According to r²SCAN, scheelite LuNbO4 [I41/a] (+2.4% biaxial strain in the (001) plane, other dimensions held) has an electron effective mass of 2.24 m_e.
According to r²SCAN, Sr4HgPb2 [R-3m] (remark: doubtful) has an electron effective mass of 0.40 m_e.
At the r²SCAN level, baddeleyite-type TiO2 [P21/c] (+2% uniaxial strain along [010]) shows an electron effective mass of 1.71 m_e. Experimentally, unstrained TiO2 (anatase, I41/amd) has an electron mass of 1 m_e (single crystal).
At the HSE06+D3(BJ) level, C14H14N4O4 [P-1] (-1.5% biaxial strain in the (001) plane) (remark: doubtful) shows an electron effective mass of 3.55 m_e.
According to TASK, Pb2CdCl6 [P-31m, #162] has an electron effective mass of 0.85 m_e.
At the GGA-PBEsol level, PbCdF4 [P4/mmm, #123] (at 5 GPa) shows an electron effective mass of 0.45 m_e.
At the rev-vdW-DF2 level, PdPtSn2S6 [Cm, #8] shows an electron effective mass of 0.42 m_e.
At the r²SCAN level, K2CaPbI6 [Fm-3m, #225] (on the lattice of K2CaPbBr6) shows an electron effective mass of 0.31 m_e.
At the SCAN level, GaBN2 [P-4m2, #115] shows an electron effective mass of 0.45 m_e.
According to r2SCAN+D3(BJ), C4H9NO2Se [P-1] (-0.5% uniaxial strain along [010]) (remark: doubtful) has an electron effective mass of 2.12 m_e.
According to GGA-PBEsol, Al2SnTe [I-42d, #122] (on the lattice of Al2SnSe) (remark: doubtful: two programs disagree under PBEsol) has an electron effective mass of 0.33 m_e.
According to r²SCAN, Zn3SSeTe [Imm2, #44] (+1.5% uniaxial strain along [010]) has an electron effective mass of 0.14 m_e.
According to non-SCC DFTB+LJ (tight binding), C30H12O4 [P-1, #2] (at 2 GPa) (remark: doubtful) has an electron effective mass of 6.41 m_e.
At the GGA-PBEsol level, rubidium calcium chloride [P4/mbm, #127] (on the lattice of RbSrCl3) shows an electron effective mass of 0.42 m_e.
At the r²SCAN level, Cu3AgCd2Si2Se8 [C2, #5] shows an electron effective mass of 0.11 m_e.
At the rVV10 level, C7H5BrSe2 [P2_1, #4] shows an electron effective mass of 2.08 m_e.